| compound | case | functional | remark | ΔETS relative to the clean surface (gas-phase reference for both) [eV] |
|---|---|---|---|---|
| MoO2F2* → MoOF2* + O* on Mo(110) already carrying 10.7 × 10¹⁴ H adatoms/cm² | 1.12 nm² cell | r2SCAN+rVV10//rev-vdW-DF2 | the same calculation in rev-vdW-DF2 missed its lab check on clean surfaces' barriers; the clean surface was searched harder than the layer; only an estimate, as no saddle converged | 0.73 |
| the reaction H2* → 2 H* on Ru(0001) precovered with 1.3 dmpd per nm² | 1.59 nm² cell, dmpd: 2,4-dimethylpentadienyl | optB88-vdW//rev-vdW-DF2 | the same calculation in rev-vdW-DF2 missed its lab check on clean surfaces' barriers; the clean surface's cell may differ in width | 0.09 |
| reaction Rh(C2H4)2(acac)* → Rh(CH3C(O)CHC(CH2)O)(C2H4)2* + H* on Rh(111) precovered with 23.5 B per nm² | 1.57 nm² cell, acac: acetylacetonate | RPBE//rev-vdW-DF2 | the layer has a lower arrangement that the search missed; the search may have missed a lower arrangement of the layer; it binds differently on the clean surface; the clean surface's cell may differ in width | 0.27 |
| reaction Ir(EtCp)(chd)* → Ir(EtCp)* + chd* on Ir(211) precovered with 1.6 (EtCp) per nm² | 1.82 nm² cell, chd: 1,3-cyclohexadiene | rev-vdW-DF2 | this method missed its lab check on clean surfaces' barriers; it binds differently on the clean surface; the clean surface's value is doubtful | 1.91 |